DFT results

At the MACE-MPA-0 (machine-learned potential) level, a 2D slab of ordered GeTe0.25S0.75 shows a formation energy from the elements of -0.17 eV atom⁻¹.